Computed values

moissanite-6H (SiC), neutral C$_{\mathrm{Si}}$ (site 1 of 3), 48-atom cell | HSE06@PBE | calculated max. energy gap near E$_F$ 2.401 eV | calculated HOMO-LUMO gap 2.401 eV; vs lab value: undoped SiC (6H, P63mc): band gap 2.86 eV (298 K, indirect)
WVS4 (space group P-6m2), neutral hydrogen interstitial defect, 24-atom cell, from the pure elements | PBE+D3(BJ) | ΔE$_f$ -0.05 eV
Fe$_8$Co$_4$NiPd$_3$ (space group No. 25) | EAM (force field) (remark: doubtful: the cell and its end members may not have kept one structure) | Fe$_2$CoNi–Fe$_2$CoPd mixing energy (Pmma endmembers as reference) 22.16 meV/atom
TiSi (space group No. 65), (010) surface plane, 10.5 Å film | PBE | mean nearest-neighbour distance 2.634 Å | distance between the top and bottom atomic planes of the slab 8.568 Å | minimum nearest-neighbour distance 2.633 Å
orthorhombic ZnGeN$_2$, (010) surface plane, 9.7 Å film | PBE | surface energy 1.55 J/m2
Al5P3As2 (space group Imm2), (010) surface, 9.8 Å film | RPBE | conduction band minimum below the vacuum level 4.55 eV
Y$_2$Sc$_2$HfZrO$_{10}$ (space group No. 8) | r2SCAN (remark: doubtful) | m$_e$* 0.64 m₀
AgCuIn2S4 (space group I-4), (100) surface, 14.0 Å film | r2SCAN | conduction band minimum below the vacuum level 4.13 eV
Y$_2$ScInN$_4$ (space group No. 119), (100) surface plane, 4.8 Å film | r2SCAN | ionization energy 3.50 eV
Hf$_3$ZrO$_8$ (space group No. 38) | PBE | unit-cell edge length a 3.609 Å | unit-cell edge length b 7.216 Å | unit-cell edge length c 10.54 Å
cubic SrTiO$_3$, neutral V$_{\mathrm{O}}$, 40-atom cell, from the pure elements | r2SCAN (remark: doubtful) | ΔE$_f$ 5.93 eV
high-temperature clinoenstatite (MgSiO$_3$), (001) surface plane, 7.4 Å film | PBE | conduction band minimum below the vacuum level 3.26 eV
IrO2 (space group P42/mnm) | SCAN | DOS near E$_F$ (about ±0.4 eV) 0.459 states/eV per atom
HfTiS$_2$Se$_2$ (space group No. 8), atomically thin sheet, 1 layer | LDA (remark: doubtful: it includes the strain energy of another functional's geometry) | formation energy per atom -1.40 eV/atom
Be$_4$TeO$_7$ (space group No. 216), Ga$_{\mathrm{Be}}$, 1 in 16 | SevenNet-l3i5+D3(BJ) (machine-learned potential) | substitutional energy 1.99 eV
Hf2Zr2N3 (space group R3m), neutral N vacancy (site 3 of 3), 28-atom cell, from the pure elements | PBEsol | ΔE$_f$ 3.49 eV